First-principles data

formula & space group & system & functional & remark & result \\
\hline
gas-phase reaction Pt(acac)2 + H2O → Pt(OH)(acac) + Hacac & - & acac: acetylacetonato & ωB97M(2)//PBE0-D3(BJ) & not checked against measurements & enthalpy of reaction at 298 K 213.9 kJ mol⁻¹ \\
wurtzite AlN containing 25 at.% scandium relative to total cations & - & (0001) film at +2% biaxial strain, one quasi-random Al36Sc12N48 cell & GGA-PBEsol & the same calculation in r2SCAN+rVV10 missed its lab check & thickness coupling coefficient kt² 30.2 % \\
interstitial O$_2$ in a-InGaZnO$_4$ (cooling rate 270 K/ps) & - & at a site beside a void where it rests at charge 0 as a triplet O2 molecule, with O bonded to no metal, and O bonded to no metal & HISS & a learned potential made the glass; not checked against measurements, and a related check on crystals missed; one site in one model; includes a lasting rearrangement of the glass & trap depth E$_c$ − E$_t$ (0/−2) 0.89 eV; trap depth E$_c$ − E$_t$ (0/−1) 1.08 eV; trap depth E$_c$ − E$_t$ (−1/−2) 0.70 eV \\
bare NiSi (010) substrate (Pnma axes, b < a, c) & - & surface Ni atom (bonded to 5 Si, and to Ga of the adsorbate; 0.1 Å above the adsorbate-free surface's top heavy atom) beside reacted GaMe3 (split into CH3Ga (on Ni and Si) and 2 × CH3 (on Si)), coverage 0.89 per nm² & RPBE ΔSCF on r2SCAN+rVV10 geometries & its lab check passed, but had no case like this; the thin slab distorts; the surface is metastable, as it has a lower form; its calibration, in a metal, may not carry over; other products may be lower & Ni 2p3/2 core-level binding energy relative to E$_F$ (calibrated against one experimental peak) 853.05 eV \\
gaseous NbBr4 & - & name: niobium tetrabromide & ωB97M-V//ωB97X-D3(BJ) & not checked against measurements & adiabatic ionization potential 7.68 eV; EA_vert 2.51 eV; adiabatic EA 2.92 eV; vertical detachment energy (VDE) of the anion 3.17 eV \\
glassy Ga$_2$O$_3$ & - & O atom (neighbours Ga at 1.87 Å (which has 4 O), Ga at 1.92 Å (5 O), Ga at 2.00 Å (6 O); 2.67 Å from the defect) at an O vacancy (charge +1; the missing O was bonded to 3 Ga; nearest metals Ga at 1.7 Å, Ga at 1.8 Å, Ga at 2.1 Å, Ga at 3.1 Å and Ga at 3.1 Å) & LAK on r2SCAN geometries & a learned potential made the glass; this form is never the stable one in HSE06 & s-projected atomic spin population (PAW sphere) 0.007 electrons; p component of the local spin magnetization in the PAW sphere 0.049 electrons \\
H$_3$O⁺-assisted aqueous reaction of HF with the low-k SiOCH model cluster Si(OH)$_3$-CH$_3$ that breaks the Si–C bond & - & 3 further explicit waters, etchant at 1 mol/L, its parts already together, an alternative to the lowest path found, dissociative path & r2SCAN-D4/SMD//B3LYP-D4 & this method missed its lab check & overall free-energy barrier ΔG‡ (25 °C, largest climb from the reactants or any earlier minimum) 156.1 kJ mol⁻¹ \\
sapphire (aluminum oxide) & - & hydrogen at an interstitial site adjacent to an oxygen self-interstitial, charge 0, spin 1/2, about C1 symmetry, nucleus: Al with 6 O at 1.84 to 2.06 Å, 1.89 Å from the atom with the most spin & r2SCAN on HSE06 geometries & this charge is never the stable one; the sign means little, as η is near 1 & e²qQ/h of ²⁷Al -5.30 MHz \\
gas-phase reaction VO(OiPr)3 + HF → VOF(OiPr)2 + iPrOH & - & - & transition-state theory on PBE0-D3(BJ) & not checked against measurements; the barrier from the reactants' complex may be much higher & common logarithm of the pseudo-unimolecular rate constant in s⁻¹ at 200 °C with the co-reactant at 100 Pa 1.0; common logarithm of the pseudo-unimolecular rate constant in s⁻¹ at 300 °C with the co-reactant at 100 Pa 1.4; common logarithm of the pseudo-unimolecular rate constant in s⁻¹ at 400 °C with the co-reactant at 100 Pa 1.6 \\
gas-phase dissociation HfCpCl2⁺ → HfCpCl⁺ + Cl & - & - & ωB97M-V//ωB97X-D3(BJ) & not checked against measurements & dissociation energy D_0 5.01 eV \\
the aqueous cleavage of the Ge-Ge bond of Ge(GeH3)(OH)2-GeH3 (a cluster model of germanium) by acid hydrolysis with H3O⁺ & - & 3 further explicit waters, etchant at 1 mol/L, direct path with no adduct & PBE0-D3(BJ)/SMD//B3LYP-D4 & this method missed its lab check; probably too high, as the hydronium must stay beside the bond & Gibbs free energy of the reactant complex relative to the separated reactants at 25 °C 10.2 kJ mol⁻¹; Gibbs energy of the transition state relative to the separated reactants (Ge-O forms, Ge-Ge breaks and H transfer, 25 °C) 170.7 kJ/mol; relative Gibbs energy of the post-reaction complex (25 °C, separated reactants as zero) 23.3 kJ mol⁻¹ \\
Re on W's site beside O on Se's site in free-standing monolayer 2H-WSe2 & - & - & HSE06 & such sites, shapes and spins missed their lab check & spin magnetic moment per supercell, charge state +1 0.0 Bohr magnetons; d(Re–O) to the nearest neighbour at q = +1 2.07 Å; atomic charge of Re by Bader partitioning, total charge +1 0.86 e; d(O–W) to the nearest neighbour at q = +1 2.05 Å; atomic charge of O by Bader partitioning, total charge +1 -1.12 e; spin magnetic moment per supercell, charge state 0 1 Bohr magnetons \\
B2 PdAl & Pm-3m & r2SCAN structure & r2SCAN + Boltzmann transport with a constant mean free path & not checked against measurements & three-axis average of the transverse orbital MR at a field-mean free path product of 100 T nm 0.61 %; three-axis average of the transverse orbital MR at a field-mean free path product of 1000 T nm 14 %; orbital LMR at B × MFP = 100 T nm (mean of three axes) 0.13 %; orbital LMR at B × MFP = 1000 T nm (mean of three axes) 5.4 % \\
hexagonal WC (tungsten carbide) & P-6m2, No. 187 & W lattice sites left vacant at random, 2.9 per 100 lattice sites, or 6% of the W sites & r2SCAN on PBEsol geometries & - & approximate W share of the projected DOS at the Fermi level 83 %; approximate C share of the projected DOS at the Fermi level 17 % \\
Ir self-diffusion along the Σ5 (001) twist grain boundary in fcc Ir & - & - & GGA-PBEsol & the same calculation in r2SCAN missed its lab check & Ir monovacancy formation energy 1.38 eV \\
ClF$_3$ adsorbed on hydroxylated hexagonal La$_2$O$_3$(0001) with 10.0 OH per nm² & - & coverage 0.83 per nm², intact & ωB97M-V//r2SCAN+rVV10 & not checked against measurements; one of several forms of this termination; the surface is metastable, as it has a lower form; at best metastable, as a reacted form is lower in r2SCAN+rVV10 & ΔE$_{ads}$ (negative means binding) -1.49 eV \\
low-density amorphous SiO$_2$ & - & one CO molecule, at one cell's bottleneck, in a ring of 8 Si and 8 O atoms, centred 2.76 Å from the nearest atom of the undisturbed glass, closest contact C to O 2.85 Å & r2SCAN on r2SCAN+rVV10 geometries & not checked against measurements; the glass is a bond-switching model & activation energy for permeation, from the gas phase to the top of the easiest path through the glass 0.07 eV; diffusion energy barrier ΔE$_{diff}$ (top of the easiest pathway through the glass, with the lowest-energy site as zero) 0.19 eV \\
hydrogenated amorphous silicon carbide (SiC:H) with 42% H (modelled as Si40C44H60) & - & one CO2 molecule, at one cell's lowest site, centred 2.49 Å from the nearest atom of the undisturbed glass, closest contact O to H 2.32 Å, at rest & r2SCAN+rVV10 & the glass is a bond-switching model; for the intact gas, which may also react with the glass & harmonic vibrational frequency of the guest's highest mode with the glass atoms frozen 2400 cm-1; 2nd highest harmonic frequency of the guest (host atoms fixed) 1350 cm-1; 3rd highest harmonic eigenfrequency of the guest with the glass immobilised 620 cm-1; 4th highest harmonic frequency from the guest-only partial Hessian 610 cm-1; 5th highest harmonic frequency from the guest-only partial Hessian 140 cm-1; 6th highest harmonic frequency from the guest-only partial Hessian 120 cm-1 \\
gaseous IrH(CO) & - & name: carbonylhydridoiridium & ωB97M-V//ωB97X-D3(BJ) & not checked against measurements; includes a large, rough spin-orbit shift & adiabatic EA 2.10 eV \\
ferroelectric LN & - & lithium-site cerium & DD-RSH-CAM & not checked against measurements & emission FWHM at 300 K for hole capture in charge state +2 0.74 eV \\
clean Ru(0001) surface & - & (cyclopentadienyl)tris(dimethylamido)hafnium adsorbed on a full inhibitor layer of acetylacetone (enol) (bound by Hacac → C5H7O2* + ½ H2; 2.5 per nm²), less one molecule per cell,, 1.57 nm² cell & transition-state theory on rev-vdW-DF2//r2SCAN+rVV10 & not checked against measurements; with estimated vibrations & Arrhenius E$_{des}$ for intact molecular desorption at 250 °C 0.82 eV; log10 of the rate constant for non-dissociative desorption in s⁻¹ at 150 °C 9.3; log10 of the rate constant for non-dissociative desorption in s⁻¹ at 250 °C 11.2; log10 of the rate constant for non-dissociative desorption in s⁻¹ at 350 °C 12.4 \\
cubic MgO (magnesia) & Fm-3m, No. 225 & in shear on (001) along [110], other stresses relaxed & r²SCAN & - & minimum eigenvalue of the acoustic tensor at 21% shear strain 18.1 GPa \\
dissociation of adsorbed Al(C$_2$H$_5$)$_3$Cl into Al(C$_2$H$_5$)$_3$* and Cl* on Al-terminated Al$_3$Ta(110) & - & - & optB88-vdW//rev-vdW-DF2 & the same calculation in rev-vdW-DF2 missed its lab check; the barrier may be too low, as DFT didn't follow the whole path & transition-state energy relative to the adsorbed reactant 0.48 eV \\
Se + Lu system (two neutral atoms in free space) & - & lowest electronic state found, relative to the separate atoms & scalar-relativistic PBE0 & not checked against measurements & potential energy of interaction with the atoms 0.8 Å apart 489.9 eV; potential energy of interaction with the atoms 0.9 Å apart 301.4 eV; potential energy of interaction with the atoms 1 Å apart 189.5 eV; potential energy of interaction with the atoms 1.1 Å apart 120.6 eV; potential energy of interaction with the atoms 1.2 Å apart 77.73 eV; potential energy of interaction with the atoms 1.3 Å apart 50.67 eV \\
monoclinic HfO2 & P21/c & interstitial Co, net spin 1 μB at charge 0 and 0 μB at charge -1 & HSE06 & a lower electronic state was found; such energies were too low in their lab check & vertical excitation energy from the defect level to the CBM, initial charge state -1 1.54 eV \\
monoclinic ZrO2 & P21/c & Al on Zr's site, charge 0, spin 1/2, about C1 symmetry, nucleus: Zr with 7 O at 2.03 to 2.34 Å, 2.34 Å from the atom with the most spin & PBEsol on HSE06 geometries & a lower, rearranged state exists; the isotropic part is numerically unsure by about 3 MHz; the isotropic part lacks core polarization & ⁹¹Zr isotropic hyperfine coupling constant 7.24 MHz \\
4H-silicon carbide & P6$_3$mc, No. 186 & silicon-site phosphorus adjacent to hydrogen at an interstitial site, on the quasi-cubic site of Si, net spin 0 μB at charge +2 and 1 μB at charge +1, in a metastable form at charge +1 & HISS & one charge is never the lowest (negative U); it has rearranged away from the named sites; the pair isn't bound at some charges; from an extrapolated curve; such values missed their lab check & reorganisation energy λ for q = +1, starting at the q = +2 equilibrium geometry 1.08 eV \\
amorphous In-Ga-Zn oxide (In:Ga:Zn = 4:2:3) & - & In atom (with a share of the trapped electrons; neighbours O at 2.18, 2.19, 2.20 and 2.30 Å; nearest metal In at 3.03 Å; 1.41 Å from the defect) at an O vacancy holding one H (charge -1; as H on metal; the missing O was bonded to 1 In, 1 Ga and 2 Zn; nearest metals In at 1.4 Å, In at 2.1 Å, In at 2.1 Å, Zn at 3.0 Å and Ga at 3.4 Å) & HSE06 on r2SCAN geometries & such values missed their lab check, which had only other elements; a learned potential made the glass; metals trap two of the electrons, and in HSE06 such forms are almost never as stable as charge +1; the sign means little, as η is near 1 & ¹¹⁵In quadrupolar coupling constant C_Q -131 MHz; quadrupolar asymmetry parameter η$_Q$ 0.88 \\
gas-phase dissociation RhCp(C4H6)⁺ → Rh(C4H6) + Cp⁺ & - & ligand: butadiene & ωB97M-V//ωB97X-D3(BJ) & not checked against measurements & dissociation energy D_0 5.80 eV \\
O vacancy with added 2 H near the interface of SiO2 on the polar faces of 4H-SiC & - & 0.9 Å into the amorphous SiO2 from interface 1, the Si face, (0001), of 4H-SiC against SiO2 & HSE06 & one site in one model; one charge is only metastable; this method missed its lab check & position of the +1/0 charge transition level relative to the valence-band maximum of 4H-SiC -0.25 eV \\
Sc-doped, O-deficient Pca2_1 HfO$_2$ with Sc on 6.25% of cation sites and O vacancies on 1.56% (charge-compensating) plus 1.56% (uncompensated) of the O sites & - & stress-free, one quasi-random Hf30Sc2O62 cell, single domain, axis 1 the long one and 3 along the polarization as counted from fluorite & r2SCAN+rVV10 & not checked against measurements & stiffness tensor element c$_{11}$ 392 GPa; stiffness tensor element c$_{22}$ 397 GPa; stiffness tensor element c$_{33}$ 394 GPa; stiffness tensor element c$_{23}$ 132 GPa; stiffness tensor element c$_{13}$ 119 GPa; stiffness tensor element c$_{12}$ 155 GPa \\
B impurity at the bcc Mo Σ7 (321)[-111] symmetric tilt GB & - & one solute atom per 0.93 nm² & RPBE & the same calculation in r2SCAN missed its lab check & min E$_{seg}$ vs. interstitial solute in bulk Mo (E$_{seg}$ < 0: segregation favored) -2.60 eV \\